Task: estimate the PBEsol on HSE06 geometries result for substitutional W in diamond (carbon) (charge -1, spin 1/2, about D2d symmetry, nucleus: C with 3 C at 1.50 Å and 1 W at 1.86 Å, 1.86 Å from the atom with the most spin, mean of 4 alike).
Answer: isotropic ¹³C hyperfine coupling a -10.7 MHz, axial ¹³C hyperfine coupling b (A∥ = a + 2b) 0.72 MHz and net spin on the atom (in its Voronoi cell) 0.029 electrons

Task: estimate the DFT-HSE06 result for Au on Si's site in 3C-SiC (F-43m) (3C polytype, charge -1, spin 1, about C3v symmetry, nucleus: C with 4 Si at 1.87 to 1.90 Å, 4.78 Å from the atom with the most spin, mean of 6 alike) (remark: the ground state is unsure).
Answer: isotropic ¹³C hyperfine coupling a 8.96 MHz, axial ¹³C hyperfine coupling b (A∥ = a + 2b) 1.73 MHz, net spin on the atom (in its Voronoi cell) 0.032 electrons, net s spin on the atom (in its PAW sphere) 0.003 electrons and net p spin on the atom (in its PAW sphere) 0.018 electrons